Calculated properties

Formula; Symmetry; System; Functional; Result
TiTaBi₂; P4mm; -; r²SCAN; "minimum eigenvalue of the electron-phonon resistivity tensor ρe-ph at 300 K 10.69 μΩ cm; ρ_max/ρ_min over crystal directions 21.88; r2SCAN electron-phonon resistivity at 77 K in the Ziman approximation 3.03 μΩ cm; r2SCAN phonon-limited TCR at 300 K 0.352 % per K; Drude relaxation time at 300 K (r2SCAN) 23.2 fs; Drude plasma frequency calculated with r2SCAN 3.67 eV"
Zr₂N; P4₂/mnm; spin-orbit: if heavy; r²SCAN; "minimum eigenvalue of the electron-phonon resistivity tensor ρe-ph at 300 K 15.55 μΩ cm; ρ_max/ρ_min over crystal directions 2.81; r2SCAN Ziman electron-phonon resistivity at 77 K, SOC-corrected where applicable 2.68 μΩ cm; d ln ρe-ph/dT at T = 300 K (r2SCAN, SOC-corrected where applicable) 0.420 % per K; Drude relaxation time at 300 K (r2SCAN, with any spin-orbit correction) 11.3 fs; plasma frequency (r2SCAN, with any SOC correction) 3.98 eV"
CsCu₄S₃; P4/mmm; -; r²SCAN; "minimum eigenvalue of the electron-phonon resistivity tensor ρe-ph at 300 K 68.55 μΩ cm; ρ_max/ρ_min over crystal directions 17.35; r2SCAN electron-phonon resistivity at 77 K in the Ziman approximation 19.46 μΩ cm; r2SCAN phonon-limited TCR at 300 K 0.352 % per K; Drude relaxation time at 300 K (r2SCAN) 12.1 fs; Drude plasma frequency calculated with r2SCAN 2.01 eV"
Zr₃Be₂Ge₂; Immm; -; GGA-PBEsol; "minimum eigenvalue of the electron-phonon resistivity tensor ρe-ph at 300 K 13.23 μΩ cm; ρ_max/ρ_min over crystal directions 2.62; phonon-limited electrical resistivity at 77 K from the Ziman formula 2.29 μΩ cm; phonon-limited TCR at 300 K 0.399 % per K; electron mean free time in the Drude model at 300 K 18.9 fs; Drude plasma frequency ωp from PBEsol 3.57 eV"
FeNi₄Cu; C2/m; -; GGA-PBEsol; "minimum eigenvalue of the electron-phonon resistivity tensor ρe-ph at 300 K 2.59 μΩ cm; mean spin polarization of the phonon-limited electrical conductivity 89 %; absolute value of the average spin polarisation of the phonon-limited current 89 %; max. current spin polarization P_max over all directions (e–ph scattering only) 93 %"
NbBe₂C₂; P3̄m1; -; r²SCAN; "minimum eigenvalue of the electron-phonon resistivity tensor ρe-ph at 300 K 23.65 μΩ cm; ρ_max/ρ_min over crystal directions 1.28; r2SCAN electron-phonon resistivity at 77 K in the Ziman approximation 3.03 μΩ cm; r2SCAN phonon-limited TCR at 300 K 0.420 % per K; Drude relaxation time at 300 K (r2SCAN) 6.1 fs; Drude plasma frequency calculated with r2SCAN 5.59 eV"
TiMnB₄; P6/mmm; -; GGA-PBEsol; "minimum eigenvalue of the electron-phonon resistivity tensor ρe-ph at 300 K 23.22 μΩ cm; absolute value of the average spin polarisation of the phonon-limited current 0.00 %; max. current spin polarization P_max over all directions (e–ph scattering only) 0.00 %"
Sc₅B₄N₃; P3̄m1; spin-orbit: if heavy; r²SCAN; "minimum eigenvalue of the electron-phonon resistivity tensor ρe-ph at 300 K 16.03 μΩ cm; ρ_max/ρ_min over crystal directions 3.26; r2SCAN Ziman electron-phonon resistivity at 77 K, SOC-corrected where applicable 0.60 μΩ cm; d ln ρe-ph/dT at T = 300 K (r2SCAN, SOC-corrected where applicable) 0.539 % per K; Drude relaxation time at 300 K (r2SCAN, with any spin-orbit correction) 21.6 fs; plasma frequency (r2SCAN, with any SOC correction) 3.29 eV"
ScBeSi; P6₃/mmc; -; GGA-PBEsol; "minimum eigenvalue of the electron-phonon resistivity tensor ρe-ph at 300 K 15.80 μΩ cm; ρ_max/ρ_min over crystal directions 1.14; phonon-limited electrical resistivity at 77 K from the Ziman formula 1.20 μΩ cm; phonon-limited TCR at 300 K 0.428 % per K; electron mean free time in the Drude model at 300 K 13.2 fs; Drude plasma frequency ωp from PBEsol 4.75 eV"
Fe₅CoNi₄; P4/m; -; GGA-PBEsol; "minimum eigenvalue of the electron-phonon resistivity tensor ρe-ph at 300 K 4.29 μΩ cm; mean spin polarization of the phonon-limited electrical conductivity 82 %; absolute value of the average spin polarisation of the phonon-limited current 82 %; max. current spin polarization P_max over all directions (e–ph scattering only) 85 %"
Ni₈Pt; Immm; -; GGA-PBEsol; "minimum eigenvalue of the electron-phonon resistivity tensor ρe-ph at 300 K 2.73 μΩ cm; mean spin polarization of the phonon-limited electrical conductivity 75 %; absolute value of the average spin polarisation of the phonon-limited current 75 %; max. current spin polarization P_max over all directions (e–ph scattering only) 77 %"
ErHgTl; P6₃mc; -; GGA-PBEsol; "minimum eigenvalue of the electron-phonon resistivity tensor ρe-ph at 300 K 27.80 μΩ cm; ρ_max/ρ_min over crystal directions 3.08; phonon-limited electrical resistivity at 77 K from the Ziman formula 8.20 μΩ cm; phonon-limited TCR at 300 K 0.339 % per K; electron mean free time in the Drude model at 300 K 23.5 fs; Drude plasma frequency ωp from PBEsol 2.41 eV"
Na₂TaWO₆; R3̄; -; GGA-PBEsol; "minimum eigenvalue of the electron-phonon resistivity tensor ρe-ph at 300 K 10.92 μΩ cm; ρ_max/ρ_min over crystal directions 1.03; phonon-limited electrical resistivity at 77 K from the Ziman formula 0.74 μΩ cm; phonon-limited TCR at 300 K 0.497 % per K; electron mean free time in the Drude model at 300 K 25.8 fs; Drude plasma frequency ωp from PBEsol 4.12 eV"
Mo₇N₆; R3̄m; spin-orbit: if heavy; r²SCAN; "minimum eigenvalue of the electron-phonon resistivity tensor ρe-ph at 300 K 27.57 μΩ cm; ρ_max/ρ_min over crystal directions 4.01; r2SCAN Ziman electron-phonon resistivity at 77 K, SOC-corrected where applicable 5.19 μΩ cm; d ln ρe-ph/dT at T = 300 K (r2SCAN, SOC-corrected where applicable) 0.391 % per K; Drude relaxation time at 300 K (r2SCAN, with any spin-orbit correction) 3.8 fs; plasma frequency (r2SCAN, with any SOC correction) 5.90 eV"
TiMo₂C₃; P6₃/mmc; -; GGA-PBEsol; "minimum eigenvalue of the electron-phonon resistivity tensor ρe-ph at 300 K 20.79 μΩ cm; ρ_max/ρ_min over crystal directions 1.40; phonon-limited electrical resistivity at 77 K from the Ziman formula 1.13 μΩ cm; phonon-limited TCR at 300 K 0.507 % per K; electron mean free time in the Drude model at 300 K 22.6 fs; Drude plasma frequency ωp from PBEsol 3.07 eV"
Sr2N; P-3m1; -; r²SCAN; minimum eigenvalue of the electron-phonon resistivity tensor ρe-ph at 300 K 5.24 μΩ cm
Ti5Al2C3; R-3m; -; r²SCAN; "minimum eigenvalue of the electron-phonon resistivity tensor ρe-ph at 300 K 11.12 μΩ cm; ρ_max/ρ_min over crystal directions 7.09; r2SCAN electron-phonon resistivity at 77 K in the Ziman approximation 0.94 μΩ cm; r2SCAN phonon-limited TCR at 300 K 0.452 % per K; Drude relaxation time at 300 K (r2SCAN) 26.3 fs; Drude plasma frequency calculated with r2SCAN 3.45 eV"
Mg₂Ni₃Ge; R3̄m; -; GGA-PBEsol; "minimum eigenvalue of the electron-phonon resistivity tensor ρe-ph at 300 K 5.82 μΩ cm; ρ_max/ρ_min over crystal directions 3.77; phonon-limited electrical resistivity at 77 K from the Ziman formula 1.46 μΩ cm; phonon-limited TCR at 300 K 0.374 % per K; electron mean free time in the Drude model at 300 K 29.1 fs; Drude plasma frequency ωp from PBEsol 3.84 eV"
Gd2Mn2Ni5Cu3; P2/m; -; GGA-PBEsol; "minimum eigenvalue of the electron-phonon resistivity tensor ρe-ph at 300 K 16.27 μΩ cm; mean spin polarization of the phonon-limited electrical conductivity -54 %; absolute value of the average spin polarisation of the phonon-limited current 54 %; max. current spin polarization P_max over all directions (e–ph scattering only) 60 %"
HfZr₃Tl₂C₂; P3m1; -; r²SCAN; "minimum eigenvalue of the electron-phonon resistivity tensor ρe-ph at 300 K 10.07 μΩ cm; ρ_max/ρ_min over crystal directions 7.08; r2SCAN electron-phonon resistivity at 77 K in the Ziman approximation 2.02 μΩ cm; r2SCAN phonon-limited TCR at 300 K 0.391 % per K; Drude relaxation time at 300 K (r2SCAN) 22.7 fs; Drude plasma frequency calculated with r2SCAN 3.91 eV"
Fe₂MnGa; P4/mmm; -; GGA-PBEsol; "minimum eigenvalue of the electron-phonon resistivity tensor ρe-ph at 300 K 20.02 μΩ cm; mean spin polarization of the phonon-limited electrical conductivity 54 %; absolute value of the average spin polarisation of the phonon-limited current 54 %; max. current spin polarization P_max over all directions (e–ph scattering only) 65 %"
Ba5ZrNb3O13; I4mm; spin-orbit: if heavy; r²SCAN; "minimum eigenvalue of the electron-phonon resistivity tensor ρe-ph at 300 K 20.35 μΩ cm; ρ_max/ρ_min over crystal directions 19.70; r2SCAN Ziman electron-phonon resistivity at 77 K, SOC-corrected where applicable 2.00 μΩ cm; d ln ρe-ph/dT at T = 300 K (r2SCAN, SOC-corrected where applicable) 0.473 % per K; Drude relaxation time at 300 K (r2SCAN, with any spin-orbit correction) 18.3 fs; plasma frequency (r2SCAN, with any SOC correction) 3.00 eV"
Fe₃Pt; Immm; -; GGA-PBEsol; "minimum eigenvalue of the electron-phonon resistivity tensor ρe-ph at 300 K 3.82 μΩ cm; mean spin polarization of the phonon-limited electrical conductivity 90 %; absolute value of the average spin polarisation of the phonon-limited current 90 %; max. current spin polarization P_max over all directions (e–ph scattering only) 94 %"
Zr₂O; Pnnm; -; r²SCAN; "minimum eigenvalue of the electron-phonon resistivity tensor ρe-ph at 300 K 26.74 μΩ cm; ρ_max/ρ_min over crystal directions 1.79; r2SCAN electron-phonon resistivity at 77 K in the Ziman approximation 4.00 μΩ cm; r2SCAN phonon-limited TCR at 300 K 0.391 % per K; Drude relaxation time at 300 K (r2SCAN) 14.0 fs; Drude plasma frequency calculated with r2SCAN 3.16 eV"
Mg3Pd6Sn; P4/mmm; -; GGA-PBEsol; "minimum eigenvalue of the electron-phonon resistivity tensor ρe-ph at 300 K 16.05 μΩ cm; ρ_max/ρ_min over crystal directions 1.57; phonon-limited electrical resistivity at 77 K from the Ziman formula 3.73 μΩ cm; phonon-limited TCR at 300 K 0.348 % per K; electron mean free time in the Drude model at 300 K 19.1 fs; Drude plasma frequency ωp from PBEsol 3.74 eV"
CsZn₂P₂; I4/mmm; spin-orbit: if heavy; r²SCAN; "minimum eigenvalue of the electron-phonon resistivity tensor ρe-ph at 300 K 23.54 μΩ cm; ρ_max/ρ_min over crystal directions 7.90; r2SCAN Ziman electron-phonon resistivity at 77 K, SOC-corrected where applicable 5.50 μΩ cm; d ln ρe-ph/dT at T = 300 K (r2SCAN, SOC-corrected where applicable) 0.362 % per K; Drude relaxation time at 300 K (r2SCAN, with any spin-orbit correction) 13.4 fs; plasma frequency (r2SCAN, with any SOC correction) 3.32 eV"
FeNi2; Cmmm; -; GGA-PBEsol; "minimum eigenvalue of the electron-phonon resistivity tensor ρe-ph at 300 K 2.17 μΩ cm; mean spin polarization of the phonon-limited electrical conductivity 94 %; absolute value of the average spin polarisation of the phonon-limited current 94 %; max. current spin polarization P_max over all directions (e–ph scattering only) 96 %"
Fe₄CoNi₅; P4/m; -; GGA-PBEsol; "minimum eigenvalue of the electron-phonon resistivity tensor ρe-ph at 300 K 2.19 μΩ cm; mean spin polarization of the phonon-limited electrical conductivity 91 %; absolute value of the average spin polarisation of the phonon-limited current 91 %; max. current spin polarization P_max over all directions (e–ph scattering only) 93 %"
TiSiS; P4/nmm; spin-orbit: if heavy; r²SCAN; "minimum eigenvalue of the electron-phonon resistivity tensor ρe-ph at 300 K 20.62 μΩ cm; ρ_max/ρ_min over crystal directions 6.90; r2SCAN Ziman electron-phonon resistivity at 77 K, SOC-corrected where applicable 1.77 μΩ cm; d ln ρe-ph/dT at T = 300 K (r2SCAN, SOC-corrected where applicable) 0.424 % per K; Drude relaxation time at 300 K (r2SCAN, with any spin-orbit correction) 32.7 fs; plasma frequency (r2SCAN, with any SOC correction) 2.28 eV"
LiTb₂Ni₆Al₇Si₂; Cmmm; -; r²SCAN; "minimum eigenvalue of the electron-phonon resistivity tensor ρe-ph at 300 K 7.72 μΩ cm; ρ_max/ρ_min over crystal directions 2.91; r2SCAN electron-phonon resistivity at 77 K in the Ziman approximation 1.60 μΩ cm; r2SCAN phonon-limited TCR at 300 K 0.387 % per K; Drude relaxation time at 300 K (r2SCAN) 21.6 fs; Drude plasma frequency calculated with r2SCAN 4.11 eV"
Ni₃InGa₂; P6̄m2; -; r²SCAN; minimum eigenvalue of the electron-phonon resistivity tensor ρe-ph at 300 K 3.04 μΩ cm
ordered NiGa₀.₅Al₀.₅; P6̄m2; spin-orbit: if heavy; r²SCAN; "minimum eigenvalue of the electron-phonon resistivity tensor ρe-ph at 300 K 3.22 μΩ cm; ρ_max/ρ_min over crystal directions 7.70; r2SCAN Ziman electron-phonon resistivity at 77 K, SOC-corrected where applicable 0.87 μΩ cm; d ln ρe-ph/dT at T = 300 K (r2SCAN, SOC-corrected where applicable) 0.384 % per K; Drude relaxation time at 300 K (r2SCAN, with any spin-orbit correction) 22.5 fs; plasma frequency (r2SCAN, with any SOC correction) 5.33 eV"